DFT results

Task: estimate the r²SCAN result for Hf3TaWSi3N(10-10) surface [P-31m].
Answer: work function 4.74 eV

Task: estimate the r²SCAN result for RhCuAl2 [Fm-3m].
Answer: density 6.96 g/cm³, energy above competing phases 80 meV/atom, cohesive energy 4.80 eV/atom and states at Fermi level 0.33 per eV per atom